Computed values

DFT (PBEsol) gives the (001) facet of orthorhombic chromium monoboride (8.7 Å thick film) (remark: doubtful) a work function Φ of 4.68 eV. In the lab, CrB (Cmcm) shows a work function of 3.03 eV (298 K).